{"formula": "RbRu₂S₂", "sg": "#139", "xc": "r2SCAN+rVV10", "elongation of the equilibrium crystal shape": 1, "equilibrium morphology flatness": 1.78, "surface area fraction of the dominant form on the equilibrium crystal shape [%]": 36, "Wulff-averaged surface energy [J m-2]": 0.797, "formation energy at a particle size of 5 nm [eV/atom]": -0.548, "Wulff shape sphericity Ψ": 0.89}
{"formula": "Cu2CdGeTe2S2", "sg": "C2", "case": "(100) surface", "xc": "r2SCAN+rVV10", "semi-local DFT electron affinity (EA) [eV]": 4.25, "E_vac − E_VBM (semilocal DFT) [eV]": 4.69}
{"formula": "CaLaGa₃O₇", "sg": "#35", "case": "(1 0 0) slab", "xc": "DFT-r2SCAN", "surface energy [J m-2]": 1.62}
{"formula": "YBiMgSe₄", "sg": "#10", "xc": "DFT-HSE06", "computed minimum vertical gap between the valence and conduction bands [eV]": 2.18, "computed band gap including spin-orbit coupling [eV]": 1.63}